Calculated properties

r²SCAN on HSE06 geometries gives an aluminum atom occupying a gallium lattice site adjacent to a manganese atom occupying a gallium lattice site (Al_{Ga}–Mn_{Ga}) in gallium nitride (GaN) (charge -1, spin 5/2, about C1 symmetry, nucleus: Ga with 4 N at 1.91 to 1.96 Å, 3.18 Å from the atom with the most spin) a ⁶⁹Ga quadrupole coupling constant of -10.1 MHz and a spin density integrated over the atom's Voronoi cell of 0.008 electrons.
DFT-HSE06 gives an aluminum atom occupying a gallium lattice site adjacent to a lithium atom occupying a gallium lattice site (Al_{Ga}–Li_{Ga}) in β-gallium(III) oxide (C2/m) (charge 0, spin 1, on the Ga site with 4 O at a mean 1.84 Å and the Ga site with 6 O at a mean 2.00 Å, about C1 symmetry, nucleus: Ga with 4 O at 1.81 to 1.89 Å, 1.89 Å from the atom with the most spin) a ⁶⁹Ga quadrupole coupling constant of -24.5 MHz, a η_Q of 0.86, a spin density integrated over the atom's Voronoi cell of -0.006 electrons, a l = 0 projected spin population in the atom's PAW sphere of -0.005 electrons, a net p-electron spin within the atom's projector augmented-wave sphere of -0.010 electrons and an integrated d spin density inside the atomic PAW sphere of 0.005 electrons.